Calculated properties

Q: What does rev-vdW-DF2 on r2SCAN+rVV10 geometries give for Ga adatom on a free-standing 1H-WS<sub>2</sub> monolayer with two neighbouring V_S2 column vacancies, top and bottom S missing in each (remark: the same calculation in r2SCAN+rVV10 missed its lab check)?
A: The E<sub>bind</sub> at the most favourable binding site, free-atom reference, positive when bound is 2.51 eV, the relative energy of the permeation transition state (reference: isolated atom) is -0.24 eV, the energy at the most stable site relative to an adatom on the pristine sheet is -1.62 eV and the energy of the penetration transition state referenced to the adatom on the pristine sheet is 0.65 eV.

Q: What does transition-state theory on r2SCAN+rVV10 with PBEsol's prefactor give for a single Co adatom on Ti(0001) under 3% of biaxial tension (remark: not checked against measurements; the adatom is metastable, as it's lower once it enters or rearranges the surface; functionals disagree on its spin; only a scale, as the barrier is under 3 kT)?
A: The adatom hop rate per path along the easy diffusion direction at 25 °C is 2.9e+11 s⁻¹, the adatom hop rate per path along the easy diffusion direction at 100 °C is 4.7e+11 s⁻¹, the adatom hop rate per path along the easy diffusion direction at 250 °C is 8.1e+11 s⁻¹ and the adatom hop rate per path along the easy diffusion direction at 400 °C is 1.1e+12 s⁻¹.

Task: estimate the DFT (r2SCAN) result for H interstitial in amorphous Sn-Zn-O (Sn:Zn = 1:1) (mean for O sites in Sn1Zn2 coordination) (remark: a learned potential made the glass; not checked against measurements).
Answer: E − ⟨E⟩ over O sites at q = +1 -0.38 eV

Q: What does HSE06 at r2SCAN's lattice give for the H<sub>i</sub>–Y<sub>Hf</sub> complex in o-HfO<sub>2</sub> (Pca2<sub>1</sub>) (defect charge 0, C1 point symmetry)?
A: The d(H–O) at the defect is 0.969 angstrom and the H···O distance from the defect H atom to the nearest acceptor it points toward is 1.953 angstrom.

Q: What does r2SCAN+rVV10 give for a shorted capacitor of tetragonal (P4mm) PbTiO3 (001) between Ru(0001) electrodes (11 cation planes thick, ending in TiO2, hcp Ru strained to fit the film, abrupt single-domain model) (remark: not checked against measurements; a band edge is near the Fermi level in r2SCAN+rVV10, so carriers may spill into the film)?
A: The bulk-normalized out-of-plane polarization at the film's midplane is 97 %.

Q: What does DFT (r2SCAN) give for GaSb (F-43m) (in uniaxial strain normal to (111), lateral lattice held)?
A: The dilatation at 18% applied strain in tension is 18.0 %.

Task: estimate the G0W0@ωB97X-D3(BJ)//ωB97X-D3(BJ) result for gaseous SeBr3 (name: selenium tribromide) (remark: not checked against measurements).
Answer: vertical ionization energy from occupied level 13 (counted from the HOMO, degenerate levels as one) 21.8 eV, vertical ionization energy from occupied level 14 (counted from the HOMO, degenerate levels as one) 24.1 eV, vertical ionization energy from occupied level 15 (counted from the HOMO, degenerate levels as one) 24.5 eV and vertical ionization energy from occupied level 16 (counted from the HOMO, degenerate levels as one) 26.4 eV

Task: estimate the B3LYP-D4/C-PCM result for the first transition state in the aqueous cleavage of the Si-Si bond of Si(OH)-Si across the dimer of a nine-atom cage cut from Si(100) and capped with H (a cluster model of silicon) by F⁻ (3 further explicit waters, etchant at 1 mol/L, associative path; at this point: Si-F forms).
Answer: magnitude of the imaginary wavenumber 80 cm^-1, bond-forming Si–F distance 2.126 angstrom and bond angle between the attacking and departing groups 79 °

Q: What does r2SCAN+rVV10 give for SiH<sub>2</sub>I<sub>2</sub> on the wurtzite ZnO (10-10) surface, bare (non-dissociative adsorption, θ = 0.75 nm⁻²) (remark: at best metastable, as a reacted form is lower in r2SCAN+rVV10)?
A: The sum of the net atomic Bader charges over the adsorbate is 0.19 e and the vacuum-level change caused by the adsorbate is -0.81 eV.

Q: What does rev-vdW-DF2 give for WBr₅* + Si* → WBr₄* + SiBr* on Si-terminated tetragonal WSi₂(112) with a Si precoverage of 14.5 per nm² (in-plane cell area 1.24 nm²) (remark: this method missed its lab check on clean surfaces' barriers; the surface itself rearranges; the search may have missed a lower arrangement of the layer; only an estimate, as no saddle converged)?
A: The E<sub>TS</sub>(covered) − E<sub>TS</sub>(clean), both relative to the gas phase is 0.81 eV.

Q: What does r2SCAN-D4//ωB97X-D3(BJ) give for the protolytic elimination of C<sub>2</sub>H<sub>6</sub> from Ga(C<sub>2</sub>H<sub>5</sub>)<sub>2</sub>(NH<sub>2</sub>) + NH<sub>3</sub> to form Ga(C<sub>2</sub>H<sub>5</sub>)(NH<sub>2</sub>)<sub>2</sub> in the gas phase?
A: The 298 K reaction enthalpy is -56.0 kJ mol⁻¹.

Task: estimate the ωB97M(2) with measured sublimation enthalpies and rev-vdW-DF2's formation energy of the solid result for the reaction Cu(hfac)(cod)(g) + 3/2 [Al(N(CH3)2)3]2(g) + 7/2 H2(g) → CuAl2(s) + Al(N(CH3)2)2(hfac)(g) + cod(g) + 7 HN(CH3)2(g) (cod: 1,5-cyclooctadiene, hfac: hexafluoroacetylacetonate) (remark: the same calculation in ωB97M-V missed its lab check).
Answer: Δ<sub>r</sub>H(298 K) 3.44 eV

Q: What does rev-vdW-DF2 give for the bond scission of adsorbed CH<sub>3</sub>NH<sub>2</sub> that gives CH<sub>3</sub>* and NH<sub>2</sub>* on the Si-terminated (110) surface of Mo<sub>5</sub>Si<sub>3</sub> (remark: not checked against measurements)?
A: The ΔE<sub>r</sub> (each adsorbed species calculated separately) is -1.09 eV.

Q: What does rev-vdW-DF2 on r2SCAN+rVV10 geometries give for the reaction Ge-O + HBr → Ge-Br + H-O of one molecule with one Ge-O bond in amorphous GeO2 (lowest found in a search over such bonds) (remark: barely checked against measurements; a learned potential made the glass; probably about 0.2 eV too low, to judge by coupled cluster on molecules; the attacked bond doesn't fully break; a higher saddle may lie on the way)?
A: The transition-state energy relative to the gas-phase molecule and pristine glass is -0.03 eV.

Task: estimate the hybrid DFT (HSE06) result for the Bi<sub>Si</sub>–Au<sub>Si</sub> complex in diamond cubic Si (charge +1, spin 3/2, about C3v symmetry, nucleus: Si with 3 Si at 2.34 Å and 1 Bi at 2.62 Å, 4.41 Å from the atom with the most spin, mean of 3 alike) (remark: the ground state is unsure).
Answer: atomic spin population (Voronoi partitioning) 0.060 electrons, s-orbital spin population in the atom's PAW sphere 0.001 electrons, l = 1 component of the spin population in the atom's PAW sphere 0.022 electrons and d-projected spin magnetization within the atom's PAW sphere 0.002 electrons

Task: estimate the RPBE//r2SCAN+rVV10 result for the ligand transfer F* + Al(CH3)3 → CH3* + AlF(CH3)2, which hands CH3 to a top La atom (originally bonded to 9 F; already with 2 CH3 in place of as many F) on LaF<sub>3</sub> (0001) surface (surface area of 1.33 nm² per cell) (remark: not checked against measurements).
Answer: binding energy of the reactant on the surface before reaction (negative if bound) -0.18 eV and ΔE from separated reactants to adsorbed products, prior to desorption 0.95 eV

Q: What does r2SCAN with HSE06 band edges give for vanadium replacing Cu in cuprite Cu<sub>2</sub>O (remark: a charge may not be stable; such peaks were too low in GaN; this method missed its lab check on levels)?
A: The vertical emission energy for radiative hole capture by the 0 state is 1.21 eV.

Q: What does r2SCAN+rVV10 give for the reaction Al-O + HBr → Al-Br + H-O of one molecule with one Al-O bond in Al<sub>3</sub>O<sub>3</sub>N in the amorphous state (single bond of length 1.74 Å chosen for a low saddle-point energy, nearest neighbours 2 O and 2 N for the attacked Al and 3 Al for the leaving O, angles to the bond at the latter 90° and 124°) (remark: this method missed its lab check on reaction energies; a learned potential made the glass; other bonds change too; the search is unsure in glasses with a metal; the molecule falls apart with no barrier; the attacked bond doesn't fully break)?
A: The reaction energy ΔE referenced to the isolated molecule and the bare glass, negative if favorable is 1.02 eV.

Task: estimate the HSE06 on r2SCAN geometries result for an In atom (with a share of the trapped electrons; neighbours O at 2.12, 2.14, 2.15 and 2.22 Å; nearest metal In at 2.81 Å; 2.49 Å from the defect) at an O vacancy holding one H (charge -1; as H on metal; the missing O was bonded to 3 In and 1 Zn; nearest metals Zn at 2.1 Å, In at 2.3 Å, In at 2.5 Å, In at 2.5 Å and In at 2.8 Å) in low-density a-InGaZnO<sub>4</sub> model with ρ = 5.53 g·cm⁻³ (remark: such values missed their lab check, which had only other elements; a learned potential made the glass; it may ionize in a larger cell; metals trap two of the electrons, and in HSE06 such forms are almost never as stable as charge +1).
Answer: ¹¹⁵In quadrupole coupling C_Q (eQV_zz/h) 302 MHz and η<sub>Q</sub> 0.55

Q: What does a mean-field microkinetic model on r2SCAN+rVV10//rev-vdW-DF2 (worse than guessing on published processes) give for thermal ALD of CoSi<sub>2</sub> with Co(iPr-dad)2 precursor followed by SiH<sub>2</sub>Cl<sub>2</sub> co-reactant on CoSi<sub>2</sub>(110) (Co/Si termination) (doses: 10 Pa for 2 s then 100 Pa for 10 s, with 5 s purges, iPr-dad: 1,4-diisopropyl-1,4-diazabutadiene) (remark: this model missed its lab check; the model has no sink for the precursor's carbon, so any that stays limits growth; some by-products' volatility is assumed; saturation is unsure, as dense layers rebuild the surface; no growth of CoSi2, with solid Si3N4 favoured; that may be false, as this functional puts deposition too far uphill)?
A: The net Co deposition per ALD cycle at 100 °C is 0.00 atoms/nm², the net Si deposition per ALD cycle at 100 °C is 0.00 atoms/nm², the net Co deposition per ALD cycle at 200 °C is 0.00 atoms/nm², the net Si deposition per ALD cycle at 200 °C is 0.00 atoms/nm², the net Co deposition per ALD cycle at 300 °C is 0.00 atoms/nm² and the net Si deposition per ALD cycle at 300 °C is 0.00 atoms/nm².

Q: What does DFT (r2SCAN) give for Mg on Ga's site next to Si on Ga's site in zinc-blende GaP (F-43m) (charge 0, Cs symmetry, further mode above the host's phonon bands: the 3rd highest of 3, largest on a Mg with 4 P as neighbours)?
A: The harmonic frequency is 408 cm^-1.

Q: What does DFT (PBEsol) give for the band of the C-H stretch of CH bonded to two C and Ru (the higher in wavenumber of 2 such; 2 modes per cell) at the reacting site after the step Ru(chd)(CO)3 → Ru(chd)(CO)2* + CO (chd = 1,3-cyclohexadiene) on β-Si<sub>3</sub>N<sub>4</sub>(0001) with 6.0 NH<sub>2</sub>/nm² and 6.0 NH/nm² (in-plane cell area of 1.5 nm²) (remark: not checked against measurements; the product may have lower forms)?
A: The infrared intensity per cell for polarization perpendicular to the surface is 13 km/mol.

Task: estimate the HSE06 ΔSCF on r2SCAN+rVV10 geometries result for a Hf atom (bonded to 4 Cl, and to C of the surface) of intact adsorbed HfCl4 on 4H-SiC (11-20), clean (θ = 0.93 nm⁻²) (remark: not checked against measurements; less sure, as electrons probably drifted into a level that the hole pulls down; less sure for a transition metal in a compound).
Answer: Hf 4f7/2 core-level shift with respect to Hf bound to 4 Cl atoms in gaseous HfCl<sub>4</sub> -1.63 eV

Q: What does hybrid DFT (HSE06) give for Au on Cd's site in wurtzite CdS (P63mc) (remark: a lower state may be missing; a further charge may be stable)?
A: The lowest stable defect charge state is -1 e.